{"compound": "Ni₃Fe₂Ca", "space_group": "P6/mmm", "system": "neutral V_Ni, 36-atom supercell, referenced to the pure elements", "method": "r²SCAN", "energy of formation [eV]": 1.9}
{"compound": "Cu₄TiMg", "space_group": "P4/mmm", "system": "neutral V_Cu (14-fold site), supercell of 24 atoms", "method": "r²SCAN", "remark": "doubtful", "total spin magnetic moment of the cell [μ_B]": 3.405}
{"compound": "AlSiP₃", "space_group": "Pnma", "system": "(001) surface, 6.1 Å thick film", "method": "SOGGA", "electron affinity [eV]": 4.0}
{"compound": "Ag4GeSb3Te8", "space_group": "R-3m", "system": "Br substituting for Te (next to 3 Ag and 3 Sb), 1 in 16", "method": "r²SCAN", "average DOS within approximately ±0.4 eV of the Fermi level [states/eV per atom]": 0.244}
{"compound": "Sn₇GaSi₆Ge₁₀", "space_group": "P1", "system": "far configuration", "method": "r²SCAN", "remark": "doubtful", "average DOS within approximately ±0.4 eV of the Fermi level [states/eV per atom]": 0.108}
{"compound": "AlAuCa", "space_group": "P6̄2m", "method": "PET-OMAD-S (machine-learned potential)", "bulk modulus B_0 [GPa]": 70}
{"compound": "CdTlSb", "space_group": "Pnma", "system": "neutral Cd_Tl, supercell of 24 atoms", "method": "HSE", "average DOS within approximately ±0.4 eV of the Fermi level [states/eV per atom]": 0.149}
{"compound": "Be₃N₂", "space_group": "P6₃/mmc", "system": "(101̄0) surface, 4.9 Å thick film", "method": "BLYP", "ionization energy [eV]": 4.8}
{"compound": "GaS", "space_group": "Pnnm", "system": "(001) surface, 10.9 Å thick film", "method": "HISS", "ionization energy [eV]": 6.1, "measured": "GaS (P63/mmc): ionisation energy 6.5 eV"}
{"compound": "Al₃NiCa₃Si₂", "space_group": "P6̄2m", "method": "PBEsol+DMFT", "largest local d moment surviving at long times in the paramagnet [μ_B]": 0.027, "largest instantaneous d-shell moment m_inst [μ_B]": 0.970, "m*/m_band": 1.035}
{"compound": "Sc2SbTe", "space_group": "P63/mmc", "system": "(11-20) surface, 4.1 Å film", "method": "GGA-PBEsol", "surface energy [J m-2]": 0.8}
{"compound": "Sc₆Te₂Se", "space_group": "C2/m", "method": "r²SCAN", "average DOS within approximately ±0.4 eV of the Fermi level [states/eV per atom]": 0.788}
{"compound": "Zr₄HfC₄", "space_group": "I4/m", "system": "(001) surface, 9.3 Å thick film", "method": "r2SCAN+SOC", "remark": "doubtful: it includes the strain energy of another functional's geometry", "surface energy [J m-2]": 1.7}
{"compound": "Pd₂Co₄Fe₂Mn", "space_group": "P3m1", "system": "Ga_Co (next to 9 Co and 3 Pd), doped with 25% gallium", "method": "GGA-PBEsol", "average DOS within approximately ±0.4 eV of the Fermi level [states/eV per atom]": 1.094, "spin polarization around the Fermi energy [%]": -28.60, "total spin magnetic moment of the cell [μ_B]": 12.22, "largest local magnetic moment (spin contribution) [μ_B]": 2.793}
{"compound": "GaPd₂LaMg", "space_group": "I4̄m2", "system": "Zr_La, substituted fraction x = 1/5", "method": "r2SCAN+SOC", "average DOS within approximately ±0.4 eV of the Fermi level [states/eV per atom]": 0.540}
{"compound": "ZrS", "space_group": "I41md", "system": "Ti substituting for Zr, 1 in 18", "method": "HISS+SOC", "remark": "doubtful: the k-points may have missed a band edge, or a crossing of bands", "calculated largest spacing between adjacent energy levels near the Fermi level [eV]": 0.417, "calculated HOMO-LUMO gap [eV]": 0.417, "measured": "undoped ZrS (NaCl type, Fm-3m): band gap 0 eV (a metal, no gap)"}
{"compound": "Al₂CuAu₇", "space_group": "I4/mmm", "system": "(100) surface, 4.1 Å thick film", "method": "HSE", "average DOS within approximately ±0.2 eV of the Fermi level [states/eV per atom]": 0.274}
{"compound": "ZnRb₂P₂Se₆", "space_group": "P1̄", "method": "r²SCAN", "remark": "doubtful: it relaxed to a cell whose proportions differ from the given one's by over 8%", "calculated largest spacing between adjacent energy levels near the Fermi level [eV]": 2.275, "calculated HOMO-LUMO gap [eV]": 2.275}
{"compound": "Sb6S4Se2Te3", "space_group": "Cm", "method": "DFT-LDA", "remark": "doubtful: it includes the strain energy of another functional's geometry", "heat of formation [eV/atom]": -0.2}
{"compound": "VW2B2", "space_group": "P4/mbm", "system": "neutral H interstitial, 30-atom cell", "method": "HSE", "average DOS within approximately ±0.4 eV of the Fermi level [states/eV per atom]": 0.327}
{"compound": "TlRuTeO₆", "space_group": "P312", "method": "HISS", "average DOS within approximately ±0.2 eV of the Fermi level [states/eV per atom]": 0.034, "spin polarization around the Fermi energy [%]": -52.05, "largest local magnetic moment (spin contribution) [μ_B]": 1.272}
{"compound": "ordered In₀.₂₅Al₀.₇₅N", "space_group": "R3m", "system": "(112̄0) surface, 8.0 Å thick film", "method": "MVS", "calculated energy band gap [eV]": 2.0}
{"compound": "GaTi₂Si₃", "space_group": "Amm2", "method": "PET-OMAD-S (machine-learned potential)", "heat of formation [eV/atom]": -0.6}
{"compound": "KTe", "space_group": "P6₃/mmc", "system": "(112̄0) surface, 8.3 Å thick film", "method": "GGA-PBEsol", "electron affinity [eV]": 3.0}
{"compound": "Pb₆SeS₅", "space_group": "P6̄2m", "method": "r2SCAN0", "calculated energy band gap [eV]": 1.1}
{"compound": "HfAu2Zn", "space_group": "Fm-3m", "system": "(110) surface, 6.9 Å film", "method": "r2SCAN+SOC", "work function [eV]": 4.2}
{"compound": "Ag₂MgGeS₄", "space_group": "I4̄", "system": "(100) surface, 5.6 Å thick film", "method": "HSE", "average nearest-neighbor distance [Å]": 2.311, "z_max − z_min of the slab's atomic positions [Å]": 4.654, "closest atom–atom distance [Å]": 2.181}
{"compound": "ordered Sn₀.₃₁₂₅Ge₀.₆₈₇₅", "space_group": "Cm", "method": "HSE", "average DOS within approximately ±0.4 eV of the Fermi level [states/eV per atom]": 0.043}
{"compound": "LaAs₂", "space_group": "P2₁/c", "system": "(001) surface, 5.1 Å thick film", "method": "HISS+SOC", "ionization energy [eV]": 3.6}
{"compound": "BiLaO₄", "space_group": "P2₁/c", "system": "S_O (site 4 of 4), substituted fraction x = 1/16", "method": "HSE", "calculated largest spacing between adjacent energy levels near the Fermi level [eV]": 1.957, "calculated HOMO-LUMO gap [eV]": 1.870}
{"compound": "PbO2", "system": "(110) film, about 9 Å thick", "method": "HSE", "remark": "doubtful: this k-mesh is coarse for a metal", "electron affinity [eV]": 6.5}
{"compound": "Pd₄Ge", "space_group": "Cmmm", "system": "(100) surface, 4.0 Å thick film", "method": "mBEEF", "work function [eV]": 4.9}